Calculated properties

the gas-phase dissociation SiH2(iBu) → SiH(iBu) + H; PBE0-D3(BJ)//ωB97X-D3(BJ) (remark: not checked against measurements); bond dissociation energy (BDE) at 0 K: 2.95 eV
α-quartz silicon(IV) oxide, B substitutional on Si, charge 0, spin 1/2, about C1 symmetry, nucleus: Si with 4 O at 1.61 to 1.62 Å, 4.18 Å from the atom with the most spin; PBEsol on HSE06 geometries; Voronoi spin population of the atom: 0.000 electrons
aqueous cleavage of the Hf-N bond of Hf(NH2)3-NHHf(NH2)3 (a cluster model of a nitrogen-rich nitride of Hf) by HF2⁻, alternative path (not the lowest found) with the incoming ligand adding to the metal first, 3 extra explicit waters, 1 M etchant; ωB97M-V/C-PCM//B3LYP-D4 (remark: this method missed its lab check; the metal has fewer neighbors than in many solids, so may react far more easily than its film; the metal may hold too few waters; ωB97M-V's barriers on metals are below measured ones; forms with a further bridge, which can be much lower, were left out); free energy of activation ΔG_act (25 °C, max. rise from reactants or any prior minimum): 80.6 kJ mol⁻¹
CaNi₄Sn₂ (space group I4/mcm), r²SCAN geometry; r2SCAN + spin-orbit coupling; specific Sharvin conductance, (001) plane: 0.556 ×10¹⁵ S/m²; specific Sharvin conductance, (100) plane: 0.368 ×10¹⁵ S/m²; specific Sharvin conductance, (110) plane: 0.360 ×10¹⁵ S/m²; specific Sharvin conductance, (101) plane: 0.501 ×10¹⁵ S/m²; specific Sharvin conductance, (111) plane: 0.457 ×10¹⁵ S/m²
a single Cu adatom at a B step (with a triangular microfacet) of Cu(111); transition-state theory on RPBE with r2SCAN+rVV10's prefactor (remark: the same calculation in r2SCAN+rVV10 missed its lab check on barriers; the prefactor is assumed, and may be tenfold off); interlayer mass-transport rate per path, exchange mechanism, downward, at 25 °C: 3.8e+08 s⁻¹; interlayer mass-transport rate per path, exchange mechanism, downward, at 100 °C: 2.1e+09 s⁻¹; interlayer mass-transport rate per path, exchange mechanism, downward, at 250 °C: 1.5e+10 s⁻¹; interlayer mass-transport rate per path, exchange mechanism, downward, at 400 °C: 4.4e+10 s⁻¹
the 180° domain wall on (100) in polar orthorhombic (Pca21) HfO2, with the tetragonal pattern reversed and the polar layers in register, strained across the polar axis by +1.5% along a and 0% along b; r2SCAN (remark: not checked against measurements); domain wall formation energy per unit area: 322.7 mJ/m²; energy barrier for rigid translation of the entire wall by one step, O crossing the cation plane: 27.1 mJ/m²; change in polarization across the wall, with oxygen crossing the cation plane: 142.1 μC/cm²
CrB-type nickel monoboride, after r2SCAN structural relaxation, unit cell with a < c < b; PBEsol; ρ₀λ product along a (constant mean free path approximation): 14.9 ×10⁻¹⁶ Ω m²; ρ₀λ product along b (constant mean free path approximation): 11.0 ×10⁻¹⁶ Ω m²; product of bulk resistivity and electron mean free path for current along c, with constant mean free path: 8.71 ×10⁻¹⁶ Ω m²; ρ×λ figure of merit (constant mean free path, from the isotropic average of the conductivity tensor): 11.0 ×10⁻¹⁶ Ω m²
gas-phase ion-pair formation e⁻ + SiH3(CH2Ph) → SiH2(CH2Ph)⁺ (rearranged) + H⁻ + e⁻; PBE0-D3(BJ)//ωB97X-D3(BJ) (remark: not checked against measurements); thermochemical reaction threshold ΔE(0 K): 9.50 eV
gas-phase dissociative ionization e⁻ + YCl2(NEtMe) → YCl(NEtMe)⁺ (rearranged) + Cl + 2 e⁻; PBE0-D3(BJ)//ωB97X-D3(BJ) (remark: not checked against measurements); thermochemical reaction threshold ΔE(0 K): 10.86 eV
zinc-blende Si₀.₅Ge₀.₅, P substitutional on Ge adjacent to a vacant Si site, an ordered alloy, charge -1, spin 1, about C3v symmetry, nucleus: Si with 4 Ge at 2.40 to 2.41 Å, 2.41 Å from the atom with the most spin, mean of 3 alike; PBEsol on HSE06 geometries (remark: the ground state is unsure); Voronoi spin population of the atom: 0.030 electrons
single Mo adatom at a square-microfacet (A-type) step on the Ru(0001) surface; PBEsol (remark: the same calculation in r2SCAN+rVV10 missed its lab check on metal adatoms); adsorption energy at the base of the step, with respect to an isolated atom (negative means binding): -7.073 eV
AlAs (space group F-43m); r2SCAN; a: 5.675 Å; vs measured: a = 5.661 Å (zincblende, 298 K)
polar-oriented Al₀.₂₅Ga₀.₇₅N with Si₃N₄ overlayers, N atom (bonded to 1 H at 1.02 Å and 3 Si at 1.79 to 1.90 Å; 3.5 Å from the defect's centre; 3.2 Å into the amorphous Si3N4 from the interface at the metal face (0001) of Al0.25Ga0.75N) at an N vacancy (charge -1; 3.4 Å into the amorphous Si3N4 from the interface at the metal face (0001) of Al0.25Ga0.75N) in a stack; HSE06 ΔSCF (remark: atoms' shifts narrowly missed their lab check; one small model of the interface; includes this model's interface dipole); N 1s XPS chemical shift relative to the average binding energy inside defect-free Al₀.₂₅Ga₀.₇₅N: 1.96 eV
(101̄0)-plane 180° domain wall of wz-SiC, IDB* boundary on {10-10}, +4% equibiaxial strain ⊥ c; HSE06 on r2SCAN+rVV10 geometries (remark: not checked against measurements); domain wall formation energy per unit area: 390.3 mJ/m²; areal energy barrier for rigid domain-wall motion by one step: 871.0 mJ/m²
hydroxylated m-ZrO₂(1̄11) surface (4.5 bridging OH/nm²), bis(ethylcyclopentadienyl)ruthenium adsorbed on a full inhibitor layer of acetylacetone (enol) (bound by Hacac + OH* → C5H7O2* + H2O; 3.0 per nm²), simulation cell cross-section 1.33 nm²; rev-vdW-DF2//r2SCAN+rVV10 (remark: not checked against measurements); energy of molecular adsorption, with negative values meaning bound: -0.61 eV
OH-terminated wurtzite ZnO(0001) with a bridging hydroxyl density of 5.6 nm⁻², reaction OH* + aniline → NHPh* + H2O, 1.08 nm² supercell, gas pressure 10 Pa; transition-state theory on optB88-vdW//r2SCAN+rVV10 (remark: r2SCAN+rVV10 missed its lab check on sticking probabilities; no saddle was found; the polar slab has an unscreened field); decadic logarithm of the reaction probability per incident molecule at 250 °C: -0.2
low-density amorphous InGaZnO₄ (5.53 g/cm³), O atom (bonded to 1 In and 2 Ga; 3.22 Å from the defect) at interstitial H (charge -1; as a hydroxyl; nearest metals Ga at 2.4 Å, Zn at 2.5 Å, Ga at 2.7 Å, In at 2.9 Å and Zn at 3.0 Å); HSE06 on r2SCAN geometries (remark: such values missed their lab check; a learned potential made the glass; metals trap two of the electrons, and in HSE06 such forms are almost never as stable as charge +1; includes a lasting rearrangement of the glass); ¹⁷O quadrupole coupling constant (C_Q): 6.13 MHz
symmetrical [11̄0] tilt boundary on the (337) plane (Σ = 67) in f.c.c. rhodium; RPBE (remark: not checked against measurements; a lower structure may exist; the work of separation may be too high; may not be converged); W_sep: 3.28 J m-2
reaction Al(CH3)2(Cp)* → Al(CH3)2* + (Cp)* on Al-terminated θ-CuAl2(001); rev-vdW-DF2 (remark: this method missed its lab check; DFT didn't follow the whole path); Ea from the adsorbed reactant: 0.17 eV; energy of the activated complex relative to the reactant in the gas phase: -0.83 eV
o-Hf₀.₅Zr₀.₅O₂ layer with TiN(111) contacts on both sides and a surplus of 5.6 O atoms per nm², Hf atom (bonded to 5 O at 2.05 to 2.15 Å and 1 F at 2.17 Å; bonded to the added F; 3.0 Å into the orthorhombic Hf0.5Zr0.5O2 from the electrode's outer plane that the polarization points towards) at F on O's site (2.0 Å into the orthorhombic Hf0.5Zr0.5O2 from the electrode's outer plane that the polarization points towards) in a stack; LAK ΔSCF on r2SCAN geometries (remark: atoms' shifts narrowly missed their lab check; one small model of the interface; the oxide has a head-to-head domain wall; without the defect, a final state screened by an electron from the metal, up to 1 eV under the poorly screened one; a final state screened by an electron from the metal, up to 1 eV under the poorly screened one; the frozen core made Hf's shifts 21% too large in test molecules); Hf 4f core-level shift relative to the same atom in the defect-free structure: -0.42 eV
interstitial oxygen in amorphous indium gallium zinc oxide (In:Ga:Zn = 3:2:1), charge 0, as a peroxide ion, with O bonded to In at 2.15 Å, Zn at 2.17 Å, In at 2.55 Å, and O bonded to Ga at 1.88 Å, Zn at 2.19 Å; r2SCAN (remark: a learned potential made the glass); O–O bond length: 1.492 Å; highest harmonic vibrational frequency of the defect atoms (host fixed): 866 cm⁻¹; average Bader charge of those O atoms: -0.70 e
Si-Si bond cleavage in Si(OH)₃-SiH₃ (a cluster model of silicon) by HF₂⁻ in aqueous solution, no further explicit waters, etchant at 1 mol/L, associative path; LC-ωPBE-D3(BJ)/SMD//B3LYP-D4 (remark: this method missed its lab check; with so few waters the separated reactants lie too high, so the etchant seems too reactive); complexation free energy at 25 °C (reactant complex minus separated reactants): -0.8 kJ mol⁻¹; Gibbs energy of activation Δ‡G for TS1 measured from the isolated reactants (formation of the Si-F bond, 25 °C): 34.3 kJ mol⁻¹; Gibbs energy of the addition intermediate at 25 °C measured from the isolated reactants: 19.4 kJ mol⁻¹; second transition-state free energy at 25 °C for silicon–silicon bond cleavage with 2 hydrogen transfers, referenced to infinitely separated reactants: 62.5 kJ mol⁻¹; G_rel of the product complex (25 °C, reference: infinitely separated reactants): -88.6 kJ mol⁻¹
elemental silicon (space group Fd3̄m), K interstitial at the (111) coherent twin boundary, in the q = +1 charge state; r2SCAN (VASP); QTAIM charge of K at the energetically most favorable site in the fault: 0.6 e; minimum K–Si separation for the most stable site within the fault: 2.695 Å; Bader charge on K in the bulk-like region far from the fault: 0.5 e; smallest potassium–silicon separation well away from the fault: 2.587 Å
V_Sn point defect in a suspended SnO monolayer; HSE06 (remark: not checked against measurements); formation energy in the 0 charge state from α-Sn: 2.44 eV; neutral-state formation energy at the Sn-rich chemical potential limit: 2.44 eV; neutral-state formation energy at the O-rich chemical potential limit: 0.08 eV